Calculated properties

When MgZn<sub>7</sub>S<sub>8</sub> (Pm) is calculated with DFT-PBEsol, the volume per atom is 19.7 A^3/atom.